Formula; Symmetry; Case; Functional; Mean outward displacement of first-shell atoms from the defect site [angstrom]; Largest host-atom relaxation distance [angstrom]
trigonal C2P2TiV3; P3m1; neutral vanadium vacancy (site 2 of 3), supercell of 32 atoms; r2SCAN; 0.011; 0.070